DFT (r2SCAN) run on CuTiTe2 (P21/m, No. 11) finished: spontaneous magnetization = 0.13 T, spin polarization at the Fermi level = 89 %
DFT (r2SCAN) run on Sc6MnP2 (P-62m) finished: spontaneous magnetization = 0.10 T, spin polarization at the Fermi level = 45 %
DFT (r2SCAN) run on Li2UPuN4 (I-4m2, No. 119) finished: spontaneous magnetization = 0.44 T
r²SCAN+rVV10 run on Al(SeO3)2·2H2O (P21/c, No. 14) finished: spontaneous magnetization = 0.072 T, spin polarization at the Fermi level = -100 %
DFT (r2SCAN) run on FeCoNi4 (P21/m, No. 11) finished: spontaneous magnetization = 1.36 T, spin polarization at the Fermi level = -73 %
r²SCAN+rVV10 run on Rb3CeU2Se6 (C2/m, No. 12) finished: spontaneous magnetization = 0.21 T
DFT (r2SCAN) run on CrFeIr6 (P4/mmm, No. 123) finished: spontaneous magnetization = 0.24 T, spin polarization at the Fermi level = -14 %
DFT (r2SCAN) run on Fe6CoPd12 (R-3, No. 148) finished: spontaneous magnetization = 1.10 T, spin polarization at the Fermi level = -57 %
r²SCAN+U run on Rb2CeCu3F12 (R-3m, No. 166) finished: spontaneous magnetization = 0.041 T
DFT (r2SCAN) run on Th8HfS17 (C2/m) finished: spontaneous magnetization = 0.020 T, spin polarization at the Fermi level = -35 %
DFT (r2SCAN) run on ZrTaRu2 (P4/mmm, No. 123) finished: spontaneous magnetization = 0.065 T, spin polarization at the Fermi level = 48 %
DFT (r2SCAN) run on MnNi15Al4 (P4/mmm) finished: spontaneous magnetization = 0.48 T, spin polarization at the Fermi level = -44 %
DFT (r2SCAN) run on CeAsOSe2 (P21/m) finished: spontaneous magnetization = 0.086 T, spin polarization at the Fermi level = 89 %
r²SCAN+rVV10 run on EuBi3O4Cl3 (I4mm) finished: spontaneous magnetization = 0.38 T, spin polarization at the Fermi level = 86 %
DFT (r2SCAN) run on Sr19Cu19O41 (Cmmm, No. 65) finished: spontaneous magnetization = 0.006 T, spin polarization at the Fermi level = -29 %
r²SCAN+rVV10 run on KAg2AmTe4 (I4mm, No. 107) finished: spontaneous magnetization = 0.34 T, spin polarization at the Fermi level = 80 %
DFT (r2SCAN) run on Ba2RhHfO6 (Fm-3m) finished: spontaneous magnetization = 0.086 T, spin polarization at the Fermi level = -100 %
DFT (r2SCAN) run on CsRh(HF2)F4 (P-1, No. 2) finished: spontaneous magnetization = 0.082 T
DFT (r2SCAN) run on Ca2Rh3IrSb4 (P-4m2, No. 115) finished: spontaneous magnetization = 0.011 T, spin polarization at the Fermi level = 15 %
r²SCAN+U run on LiCrV(P2O7)2 (P1, No. 1) finished: spontaneous magnetization = 0.19 T
DFT (r2SCAN) run on YSc2Ag2 (P4/mbm, No. 127) finished: spontaneous magnetization = 0.13 T, spin polarization at the Fermi level = -17 %
r²SCAN+rVV10 run on Tl3MnNp2Te6 (C2/m, No. 12) finished: spontaneous magnetization = 0.35 T, spin polarization at the Fermi level = 90 %
DFT (r2SCAN) run on VFeRh4Zn2 (P4/mmm, No. 123) finished: spontaneous magnetization = 0.55 T, spin polarization at the Fermi level = 78 %
r²SCAN+U run on CaCoTeO6 (Cc, No. 9) finished: spontaneous magnetization = 0.11 T